Calculated properties

Calculations on B2 SrCd with RPBE yield a formation energy of -0.33 eV/atom.

With SevenNet-0 (machine-learned potential), we obtain for Sc2PBr [P4/mmm] a V/N of 19.0 Å³ per atom.

With optB88-vdW, we obtain for cubic CsCdCl3 [Pm-3m] a reciprocal of the direction-averaged inverse hole effective mass of 0.622 mₑ.

With DFT-LDA, we obtain for In$_{2}$SeS [P3m1] a calculated direct gap E$_{g}$,dir of 0.197 eV.